DFT results

- hafnia (HfO$_{2}$) [Pca2$_{1}$], yttrium-on-hafnium substitution (Y$_{Hf}$), charge +1, spin 1, about C1 symmetry: DD-PBE0 on HSE06 geometries (remark: a lower, rearranged state exists; the defect's images may have set the spin's place; the electron may be partly the host's own) total spin population on the Hf atoms -0.07 electrons, total spin population on the O atoms 2.07 electrons, total spin population on the Y atoms 0.00 electrons
- hafnium orthosilicate (HfSiO$_{4}$) [I4$_{1}$/amd], nitrogen-yttrium pair (N$_{O}$–Y$_{Hf}$), charge 0, spin 1, about Cs symmetry: DD-PBE0 on HSE06 geometries total spin population on the Hf atoms -0.02 electrons, total spin population on the N atoms 1.70 electrons, total spin population on the O atoms 0.30 electrons, total spin population on the Si atoms 0.00 electrons, total spin population on the Y atoms 0.01 electrons